Computed values

| Crystal | Symmetry | Theory | Result |
|---|---|---|---|
| Sr2Mg6Ga3 | P-62m | DFT-r2SCAN | perceptual lightness L* 78; color coordinate a* 8; CIELAB b* -3; chroma (C*ab) 9 |
| Ag2FeSnSe4 | Pmn21 | r2SCAN+rVV10 | occupation n_4d per Ag atom 9.8; DOS-weighted average of E − E_VBM over occupied Ag 4d states -3.77 eV; occupation n_3d per Fe atom 6.4; DOS-weighted average of E − E_VBM over occupied Fe 3d states -3.24 eV; occupation n_5s per Sn atom 1.3; DOS-weighted average of E − E_VBM over occupied Sn 5s states -8.44 eV |
| orthorhombic Hf2Rh3Zr3 | Immm, no. 71 | DFT-r2SCAN | minimum hafnium–rhodium bond distance d_min 2.78 angstrom; minimum zirconium–rhodium bond distance d_min 2.79 angstrom |
| tetragonal Bi2O4Sr | I41, no. 80 | DFT-r2SCAN | Vzz(Sr) 11.9 ×10²¹ V/m²; Sr-site field-gradient asymmetry parameter 0.16; magnitude of e²qQ/h at the Sr site 87.9 MHz; highest ν_NQR(Sr) 14.6 MHz; Vzz(Bi) -57.6 ×10²¹ V/m²; Bi-site field-gradient asymmetry parameter 0.16 |
| hexagonal ordered W0.75Mo0.25Te2 | P-6m2, no. 187 | DFT-HSE06 | theoretical smallest direct band-gap energy Eg,dir 1.24 eV; theoretical band gap with SOC 0.89 eV; theoretical direct band gap with SOC 0.92 eV |
| BaSn(SO4)2 | P-3 | DFT-r2SCAN | compression modulus 27 GPa |
| tetragonal AlNi8 | I4/mmm, no. 139 | DFT-r2SCAN | real part of the dielectric constant at a wavelength of 633 nm -9.8; imaginary part of the dielectric function at 633 nm 21 |
| La2Au4InSi3 | P-4m2 | DFT-r2SCAN | Bader partial charge averaged over La sites 1.64 e; Bader partial charge averaged over Au sites -1.11 e; Bader partial charge averaged over In sites 0.48 e; Bader partial charge averaged over Si sites 0.22 e |
| Ca2Au2ZnIn3 | Cm | DFT-r2SCAN | unscreened Drude plasma energy 4.65 eV; unscreened plasma energy (minimum over polarisation directions) 4.25 eV; ħω of the lowest plasmon 11.56 eV; LSPR quality factor −ε′/ε″ (λ = 633 nm) 0.15; solar absorptance αs (opaque) 38 %; T_lum (film thickness 10 nm) 21 % |
| monoclinic In3N3Sc4Ti2 | C2/c, no. 15 | DFT-r2SCAN | Vzz(Ti) 2.81 ×10²¹ V/m²; Ti-site field-gradient asymmetry parameter 0.36; magnitude of e²qQ/h at the Ti site 16.8 MHz; highest ν_NQR(Ti) 3.55 MHz |
| Ta4CoRh5 | P-1 | DFT-r2SCAN | largest on-site spin moment (sphere-integrated) 1.20 μB |
| orthorhombic CaInMgPt | Cmc21, no. 36 | DFT-r2SCAN | hyperbolic window width 0.00 eV; mean interband ε″ (800–2500 nm) 37 |